formula	space group	functional	remark	formation enthalpy [eV atom⁻¹]
CoPtFe5	R3m	DFT (r2SCAN)	-	-0.02
BaMgAu	P4/nmm	WC	doubtful: it relaxed to a cell whose proportions differ from the given one's by over 8%	-0.59
Pd<sub>2</sub>NpGe<sub>2</sub>	I4/mmm	DFT (r2SCAN)	-	-0.68
BaMoPO6	P312	DFT (PBEsol)	-	-2.32